Formula & Case & Method & Remark & Result \\
\hline
bare W(110) slab & reaction HfCp(NMe2)3 → C11H22HfN3* + H* (by C-H scission; HfCp(NMe2)3 = (cyclopentadienyl)tris(dimethylamido)hafnium) at a full inhibitor layer of butyltrihydroxysilane (bound by Si(nBu)(OH)3 → SiC4H11O3* + ½ H2; 5.4 per nm²), slab cell with a surface area of 1.48 nm² & rev-vdW-DF2//r2SCAN+rVV10 & not checked against measurements; a surface atom is drawn up, over an unknown barrier; from a constrained structure, not a true saddle; its electronic state is in doubt & transition-state energy (relative to the separated reactants) 9.60 eV; activation barrier (from the adsorbed state) 10.07 eV; shift of the transition-state energy by the inhibitor (inhibited less uninhibited surface, each at its best site) 12.27 eV \\
non-crystalline Si$_{3}$N$_{4}$ with 4.3 surface NH$_{2}$ and 4.3 surface NH per square nanometer & reaction [C5H7O2]* + Ru(C6H6)(chd) → [C5H7O2]Ru(C6H6)* + chd (Ru(C6H6)(chd) = (benzene)(1,3-cyclohexadiene)ruthenium) at a full inhibitor layer of acetylacetone (enol) (bound by Hacac + NH2* → C5H7O2* + NH3; 3.4 per nm²), A = 1.16 nm², P = 10 Pa & transition-state theory on optB88-vdW//r2SCAN+rVV10 & not checked against measurements; from a constrained structure, not a true saddle; its edge-sharing tetrahedra may be unusually reactive; one patch of a glass that a learned potential made; the products lie above the transition state; the slab has a lower form; with estimated vibrations & log10 of the reaction probability per collision (250 °C) -24.6 \\
TiN (100), bare & reaction Ru(acac)2(CO)2 → C12H13O6Ru* + H* (by C-H scission, with the H going to the surface's N; Ru(acac)2(CO)2 = bis(acetylacetonato)dicarbonylruthenium) at a full inhibitor layer of aniline (bound by aniline → C6H6N* + ½ H2; 4.5 per nm²), less one molecule per cell,, A = 1.78 nm², P = 10 Pa & transition-state theory on r2SCAN+rVV10 & not checked against measurements; an unconfirmed saddle; the product can fall back, so it assumes a further step that takes 1 s; with estimated vibrations & log10 of the net rate per site in s⁻¹, ignoring competing reactions (150 °C) -29.8; log10 of the net rate per site in s⁻¹, ignoring competing reactions (250 °C) -27.7; log10 of the net rate per site in s⁻¹, ignoring competing reactions (350 °C) -26.2 \\
amorphous MoO$_{3}$ slab with a surface OH density of 4.1 per nm², modeling the native oxide on molybdenum & reaction Ru(EtCp)2 → C14H17Ru* + H* (by C-H scission, and then H2O leaves to the gas; Ru(EtCp)2 = bis(ethylcyclopentadienyl)ruthenium) at a full inhibitor layer of butanethiol (bound by BuSH + OH* → C4H9S* + H2O; 4.1 per nm²), less one molecule per cell,, slab cell with a surface area of 1.46 nm² & r2SCAN+rVV10 & one patch of a glass that a learned potential made & Bader charge of the reacting C atom at the transition state 0.65 e; Bader charge of the reacting H atom at the transition state 0.31 e \\
amorphous SiO$_{2}$ film surface with an areal OH density of 4.1/nm² & reaction O-H* + Ru(EtCp)2 → O-Ru(EtCp)* + EtCpH (Ru(EtCp)2 = bis(ethylcyclopentadienyl)ruthenium) at a full inhibitor layer of phenylphosphonic acid (bound by PhPO3H2 + OH* → PC6H6O3* + H2O; 3.4 per nm²), A = 1.45 nm², P = 10 Pa & transition-state theory on rev-vdW-DF2//r2SCAN+rVV10 & not checked against measurements; a structure isn't fully relaxed; from a constrained structure, not a true saddle; one patch of a glass that a learned potential made; the slab has a lower form; with estimated vibrations & log10 of the rate constant of the reaction from the adsorbed state in s⁻¹ (250 °C) -86.9 \\
amorphous HfO$_{2}$ with a surface F density of 6.7 nm⁻² & reaction [C4H9S]* + Ru(tmm)(CO)3 → [C4H9S]Ru(tmm)(CO)2* + CO (Ru(tmm)(CO)3 = tricarbonyl(trimethylenemethane)ruthenium) at a full inhibitor layer of butanethiol (bound by BuSH + F* → C4H9S* + HF; 4.2 per nm²), A = 1.19 nm², P = 10 Pa & transition-state theory on rev-vdW-DF2//r2SCAN+rVV10 & not checked against measurements; an unconfirmed saddle; one patch of a glass that a learned potential made; the slab has a lower form; with estimated vibrations & log10 of the net rate per site in s⁻¹, ignoring competing reactions (150 °C) -22.8; log10 of the net rate per site in s⁻¹, ignoring competing reactions (250 °C) -18.6; log10 of the net rate per site in s⁻¹, ignoring competing reactions (350 °C) -15.8 \\
bare Ru(0001) slab & bis(ethylcyclopentadienyl)ruthenium adsorbed on a full inhibitor layer of phenylphosphonic acid (bound by PhPO3H2 → PC6H6O3* + ½ H2; 1.9 per nm²), slab cell with a surface area of 1.57 nm² & r2SCAN+rVV10 & not checked against measurements & molecular adsorption energy (negative if bound) -1.25 eV \\
bare Mo(110) & dicarbonyl(methylcyclopentadienyl)(nitrosyl)molybdenum adsorbed on a full inhibitor layer of aniline (bound by aniline → C6H6N* + ½ H2; 2.6 per nm²), 1.54 nm² cell, gas at 10 Pa & transition-state theory on r2SCAN+rVV10 & not checked against measurements; with estimated vibrations & log10 of the equilibrium fractional coverage by the intact molecule, ignoring reactions (250 °C) -7.6 \\